First-principles data

Within LDA, the (1 1 1) face of fcc cobalt metal (14.0 Å film) (remark: doubtful: it includes the strain energy of another functional's geometry) is found to have a surface energy of 2.97 J/m². Experimentally, Co (Fm-3m) has a mean surface energy of 1.95 J/m² (solid-vapour, near melting point). The (110) surface of anatase TiO2 [I41/amd] (5.3 Å film) was studied in SevenNet-0 (machine-learned potential), where its surface energy equals 0.93 J/m². Measurements on TiO2 (anatase, I41/amd) find a mean surface energy of 0.74 J/m² (anhydrous surface). Within PBEsol, the (001) surface of rock-salt YN [Fm-3m] (12.1 Å film) is found to have a surface energy of 1.13 J/m². The (11-20) face of hexagonal molybdenum mononitride [P6_3/mmc] (7.1 Å film) was studied in vdW-DF-cx (remark: doubtful: it includes the strain energy of another functional's geometry), where its surface energy equals 3.02 J/m². The (100) surface of GaAl2As3 [I-4m2] (8.0 Å film) was studied in PBE (remark: doubtful: it includes the strain energy of another functional's geometry), where its surface energy equals 0.66 J/m². The (100) surface of Fe2AlB2 [Cmmm] (5.8 Å film) was studied in LDA (remark: doubtful: it includes the strain energy of another functional's geometry), where its surface energy equals 3.46 J/m². The (001) surface of LiAg2 [P2/m] (20.7 Å film) was studied in PBEsol, where its surface energy equals 0.89 J/m². Within PBEsol, the (001) surface of FeB-type YNi [Pnma] (11.0 Å film) (remark: doubtful: it includes the strain energy of another functional's geometry) is found to have a surface energy of 1.41 J/m². The (11-20) face of hcp lutecium (10.4 Å film) was studied in PET-MAD-S 1.6 (machine-learned potential), where its surface energy equals 1.27 J/m². Within PBE, the (11-20) face of rhombohedral PdNiSi4 [R-3m] (7.9 Å film) (remark: doubtful: it includes the strain energy of another functional's geometry) is found to have a surface energy of 0.85 J/m². The (11-20) surface of ilmenite CdSnO3 [R-3] (11.0 Å film) was studied in PET-OMAD-S+D3(BJ) (machine-learned potential), where its surface energy equals 1.53 J/m². Within r2SCAN, the (11-20) face of rhombohedral Sn4GeSeTe4 [R3m] (4.3 Å film) is found to have a surface energy of 0.18 J/m². Within r2SCAN, the (0001) face of β-trisilicon tetranitride (7.3 Å film) (remark: doubtful: it includes the strain energy of another functional's geometry) is found to have a surface energy of 3.01 J/m². Measurements on Si3N4 (phase not stated) find a mean surface energy of 1.8 J/m² (powder, clean, not oxidised). The (0 0 1) face of B20 nickel monosilicide [P2_13] (6.7 Å film) was studied in LDA (remark: doubtful: it includes the strain energy of another functional's geometry), where its surface energy equals 1.21 J/m². Within PBE, the (10-10) face of trigonal ZrTi2N3 [P-3m1] (5.4 Å film) is found to have a surface energy of 2.56 J/m². Within r2SCAN, the (11-20) face of WC-type niobium(III) nitride (13.3 Å film) is found to have a surface energy of 3.19 J/m². The (0 0 1) face of orthorhombic Fe2CoNi [Cmcm] (6.2 Å film) was studied in PET-OMat-S (machine-learned potential), where its surface energy equals 2.10 J/m². Within rSCAN, the (1 0 0) face of β-gallium sesquioxide [C2/m] (18.2 Å film) (remark: doubtful: it includes the strain energy of another functional's geometry) is found to have a surface energy of 0.76 J/m². The (10-10) face of trigonal Au2CuSn3 [P-3m1] (7.4 Å film) was studied in r2SCAN (remark: doubtful: it includes the strain energy of another functional's geometry), where its surface energy equals 0.75 J/m². Within r2SCAN, the (0 1 0) face of monoclinic Ge2Sc2SeTe4 [Cm] (8.6 Å film) is found to have a surface energy of 0.24 J/m². The (1 1 0) face of Co2CrSi Heusler alloy (8.0 Å film) was studied in r2SCAN (remark: doubtful: it includes the strain energy of another functional's geometry), where its surface energy equals 2.66 J/m². The (1 0 0) face of monoclinic CoAuAs2S2 [P2_1] (17.6 Å film) was studied in MACE-MPA-0 (machine-learned potential), where its surface energy equals 0.59 J/m². The (11-20) face of trigonal Sn2GeSeTe2 [P3m1] (4.3 Å film) was studied in WC (remark: doubtful: it includes the strain energy of another functional's geometry), where its surface energy equals 0.33 J/m². The (1 1 0) face of orthorhombic chromium(III) vanadate [Cmcm] (13.8 Å film) was studied in PBEsol, where its surface energy equals 1.43 J/m².